According to PBE+U, CdCrO3 (space group Pnma) has a lattice parameter a of 13.59 angstrom, a b-axis lattice constant of 3.816 angstrom and a lattice parameter c of 5.277 angstrom. At the GGA-PBEsol level, Na3CuO2 (space group Ibam) shows a lattice parameter a of 5.281 angstrom, a b-axis lattice constant of 10.45 angstrom, a lattice parameter c of 5.915 angstrom, a density of 3.346 g/cc, a mean nearest-neighbour distance of 2.100 angstrom and a smallest first-neighbour distance of copper of 1.870 angstrom. At the GGA-PBEsol level, Ag2Al2SeS3 (space group C2) (-1.5% biaxial strain in the (001) plane) shows a lattice parameter a of 11.79 angstrom, a b-axis lattice constant of 5.572 angstrom, a lattice parameter c of 5.827 angstrom, a density of 4.358 g/cc, a mean nearest-neighbour distance of 2.331 angstrom and a smallest first-neighbour distance of silver of 2.495 angstrom. According to r2SCAN meta-GGA, PbSi3C2Ge2 (space group Cmm2) (-2% uniaxial strain along [001]) has a lattice parameter a of 6.379 angstrom, a b-axis lattice constant of 7.954 angstrom, a lattice parameter c of 5.265 angstrom, a density of 5.728 g/cc, a mean nearest-neighbour distance of 2.104 angstrom and a smallest first-neighbour distance of lead of 2.501 angstrom. At the GGA-PBE level, ScYO3 (space group P6_3/mmc) shows a lattice parameter a of 3.601 angstrom, a lattice parameter c of 12.74 angstrom, a density of 4.221 g/cc, a mean nearest-neighbour distance of 2.193 angstrom, a smallest first-neighbour distance of oxygen of 2.079 angstrom and a maximum first-shell bond length around oxygen of 2.272 angstrom. In the lab, ScYO3 (perovskite, Pnma) shows a density of 4.931 g/cm³ (from unit-cell volume). At the DFT-LDA level, HfSiC2 (space group Cm) shows a lattice parameter a of 26.85 angstrom, a b-axis lattice constant of 3.201 angstrom, a lattice parameter c of 5.546 angstrom, a density of 8.197 g/cc, a mean nearest-neighbour distance of 1.969 angstrom and an angle β between the conventional lattice vectors a and c of 101.5 degrees. At the PBE+U level, LiBiV2O7 (space group P21) shows a lattice parameter a of 5.207 angstrom, a b-axis lattice constant of 9.224 angstrom, a lattice parameter c of 7.982 angstrom and an angle β between the conventional lattice vectors a and c of 108.6 degrees. According to GGA-PBE, Co2NiSn2S2 (space group C2/m) (-2.25% biaxial strain in the (001) plane) has a lattice parameter a of 9.102 angstrom, a b-axis lattice constant of 5.345 angstrom, a lattice parameter c of 5.455 angstrom, a density of 7.207 g/cc, a mean nearest-neighbour distance of 2.305 angstrom and a smallest first-neighbour distance of cobalt of 2.167 angstrom. According to GGA-PBEsol, NbWV2O8 (space group Imm2) has a lattice parameter a of 6.626 angstrom, a b-axis lattice constant of 6.662 angstrom, a lattice parameter c of 5.805 angstrom, a density of 6.566 g/cc and a mean nearest-neighbour distance of 1.950 angstrom. At the GGA-PBE level, InNaO (space group P4/mmm) shows a lattice parameter a of 3.417 angstrom, a lattice parameter c of 4.511 angstrom, a density of 4.848 g/cc, a mean nearest-neighbour distance of 2.309 angstrom, a smallest first-neighbour distance of oxygen of 2.256 angstrom and a maximum first-shell bond length around oxygen of 2.416 angstrom. According to PBE+D3(BJ), In2SbI (space group P6_3mc) has a lattice parameter a of 4.592 angstrom, a lattice parameter c of 17.56 angstrom, a density of 4.952 g/cc, a mean nearest-neighbour distance of 2.930 angstrom, a smallest first-neighbour distance of iodine of 3.146 angstrom and a maximum first-shell bond length around iodine of 3.146 angstrom. At the rev-vdW-DF2 level, CrSe2 (chromium diselenide) (space group P6_3/mmc) (-2% biaxial strain in the (0001) plane) shows a lattice parameter a of 3.131 angstrom, a lattice parameter c of 12.89 angstrom, a density of 6.371 g/cc, a mean nearest-neighbour distance of 2.408 angstrom, a smallest first-neighbour distance of chromium of 2.408 angstrom and a maximum first-shell bond length around chromium of 2.408 angstrom.